Simulation summary

According to r²SCAN, MnP-type IrSi (Pnma) has a formation energy of -0.73 eV/atom. Experiment gives it a formation enthalpy of -134 kJ/mol (298 K).
According to OFR2, TaCo₂ (Fd3̄m) (remark: doubtful: it includes the strain energy of another functional's geometry) has a formation energy of -0.22 eV/atom.
According to SevenNet-l3i5 (machine-learned potential), Mg2Sn3GeO6 (Cm) has a formation energy of -1.59 eV/atom.
At the rVV10 level, a free-standing 2D crystal of VSnPtSe₆ (Cm) (1 layer thick) shows a formation energy of -0.27 eV/atom.
According to MACE-MPA-0 (machine-learned potential), Sc₃NiZn₂ (P4/mmm) has a formation energy of -0.43 eV/atom.
According to rSCAN, SnHfSi2O7 (C2) (remark: doubtful: it includes the strain energy of another functional's geometry) has a formation energy of -2.95 eV/atom.
At the SG4 level, RhPtPd₂Ga₂ (Pmc2₁) (remark: doubtful: it includes the strain energy of another functional's geometry) shows a formation energy of -0.60 eV/atom.
At the MS2 level, LaC₈ (P6/mmm) shows a formation energy of -0.07 eV/atom.
According to LDA, Ta₂NbSi₂ (P4/mbm) (remark: doubtful: it includes the strain energy of another functional's geometry) has a formation energy of -0.61 eV/atom.
At the SevenNet-l3i5+D3(BJ) (machine-learned potential) level, Al₂S₂Te (C2/m) shows a formation energy of -0.85 eV/atom.
According to vdW-DF2, CoCuInBi (Pmc2₁) (remark: doubtful: it includes the strain energy of another functional's geometry) has a formation energy of 0.55 eV/atom.
According to PBEsol, ordered Al₁.₅Ga₀.₅S₃ (Cm) has a formation energy of -0.95 eV/atom.
According to SevenNet-0 (machine-learned potential), Mg₂MnCdS₂Te₂ (Cm) has a formation energy of -0.79 eV/atom.
According to PBEsol, ordered Mg₀.₂₅Cd₀.₆₂₅Hg₀.₁₂₅S (Fmm2) has a formation energy of -0.78 eV/atom.
According to PET-OMat-S (machine-learned potential), TaNb₃Ru₅Co (Cm) has a formation energy of -0.21 eV/atom.
At the SevenNet-0 (machine-learned potential) level, La₂AgAs₂O (C2/m) (remark: doubtful: it relaxed to a cell whose proportions differ from the given one's by over 8%) shows a formation energy of -1.68 eV/atom.